{"formula": "BaPtBiO6", "sg": "P-31m", "xc": "rSCAN", "remark": "doubtful: it includes the strain energy of another functional's geometry", "energy of formation [eV/atom]": -1.3}
{"formula": "Cs4Rb4ZnHgBi4", "sg": "C2/m", "case": "at 0.5 GPa", "xc": "r2SCAN+D3(BJ)", "mean electron mass [m_e]": 0.25}
{"formula": "BaRu2SiP", "sg": "I4mm", "case": "ε_[001] = -1%, uniaxial", "xc": "OFR2", "volume [Å³/atom]": 20}
{"formula": "KGaBr6", "sg": "P1", "case": "uniaxially strained by -3% along [001], zero transverse strain", "xc": "LDA", "remark": "doubtful", "hole mass (harmonic mean over directions) [m_e]": 2.556}
{"formula": "Cu3O2", "sg": "R-3m", "xc": "r2SCAN", "net moment [μB/atom]": 0.2}
{"formula": "Sn2In2Te5", "sg": "P-3m1", "case": "P-3m1 order with 29% unlike pairs", "xc": "rev-vdW-DF2", "density of states within about 0.4 eV of the Fermi level [states/eV per atom]": 0.375}
{"formula": "HgMg5Se4Te2", "sg": "P3m1", "xc": "PET-OMat-S (machine-learned potential)", "remark": "without LO-TO splitting", "top optical phonon [cm-1]": 301}
{"formula": "ScGeBiTe4", "case": "nanosheet", "xc": "PBEsol", "calculated smallest direct gap [eV]": 0.910}
{"formula": "BaYMn4P4", "sg": "P4/mmm", "xc": "SevenNet-l3i5 (machine-learned potential)", "energy of formation [eV/atom]": -0.9}
{"formula": "Sr5PbSe6", "sg": "P-31m", "case": "in the Sr5PbTe6 lattice", "xc": "PBEsol", "bulk modulus [GPa]": 18}
{"formula": "ordered YAgZr0.5Ti0.5S4", "sg": "C2/m", "xc": "PBEsol", "remark": "doubtful: the gap is so narrow that the bands may be crossed or inverted", "calculated band gap [eV]": 0.1}
{"formula": "Ba4TiRuO8", "sg": "Cmmm", "case": "uniaxially strained by -1.5% along [010], zero transverse strain", "xc": "LDA", "calculated band gap [eV]": 0.0}
{"formula": "C18H16N2O4", "sg": "P-1", "case": "-2% biaxial strain parallel to (100)", "xc": "rVV10", "remark": "doubtful", "hole mass (harmonic mean over directions) [m_e]": 4.647}
{"formula": "fcc NpH2", "case": "+2.4% (001) biaxial strain, out-of-plane dimension fixed", "xc": "MACE-MPA-0 (machine-learned potential)", "remark": "not the ground state", "energy relative to the unstrained cell [meV/atom]": 5.389, "mean in-plane stress, positive in tension [GPa]": 2.955}
{"formula": "Na3PuO4", "sg": "Fmmm", "xc": "SOGGA", "remark": "doubtful", "calculated band gap [eV]": 0.0}
{"formula": "Mn2Pd5Si", "sg": "Pbam", "xc": "r2SCAN", "remark": "not the ground state", "net moment [μB/atom]": 1.2}